Computed values

According to HSE, interstitial N in rhombohedral LaAlO3 [R-3c] (remark: the guest may have taken a host atom's site) has a shortest N–Al bond length, q = -3 of 1.88 Å.